DFT results

[r²SCAN] CuSr2O3 (space group No. 71), +1% (010) biaxial strain: lowest optical phonon at the zone centre (negative if imaginary) = 117.6 cm⁻¹
[HSE06+D3(BJ)] TiPtS2Se2 (space group P-3m1), at 6 GPa: lowest optical phonon at the zone centre (negative if imaginary) = 64.88 cm⁻¹
[r²SCAN] WTa2HfO10 (space group No. 99), +5.4% [110]/[001] shear strain: lowest optical phonon at the zone centre (negative if imaginary) = -32.75 cm⁻¹
[r²SCAN] MgCd2Zn2O5 (space group R3m), +2% biaxial strain in the (10-10) plane: lowest optical phonon at the zone centre (negative if imaginary) = 33.91 cm⁻¹
[PET-MAD-S 1.6 (machine-learned potential)] SnInCu10 (space group No. 12), -2.4% (010) biaxial strain, out-of-plane dimension fixed: lowest optical phonon at the zone centre (negative if imaginary) = 57.48 cm⁻¹
[EAM (force field)] Pd3Au (space group I4/mmm), -2.25% biaxial strain in the (100) plane, other dimensions held: lowest optical phonon at the zone centre (negative if imaginary) = 126.2 cm⁻¹
[rVV10] BeTe (space group P-3m1): lowest optical phonon at the zone centre (negative if imaginary) = 33.23 cm⁻¹
[PBEsol] NaFeI4 (space group I-4) (remark: not the ground state): lowest optical phonon at the zone centre (negative if imaginary) = 13.80 cm⁻¹
[r²SCAN] ferruccite (NaBF4) (space group No. 63): lowest optical phonon at the zone centre (negative if imaginary) = 41.01 cm⁻¹
[PET-OMat-S (machine-learned potential)] Cs2LaBiSe4 (space group P2/m): lowest optical phonon at the zone centre (negative if imaginary) = 26.05 cm⁻¹
[r²SCAN] LiLuSTe (space group No. 166): lowest optical phonon at the zone centre (negative if imaginary) = 56.96 cm⁻¹, mean electronic relative permittivity = 6.245, long-wavelength refractive index (mean over directions) = 2.499, birefringence (extraordinary less ordinary index) = -0.023
[PBEsol] CsCl-type PdMn, -2.4% (001) biaxial strain (remark: not the ground state): lowest optical phonon at the zone centre (negative if imaginary) = 199.3 cm⁻¹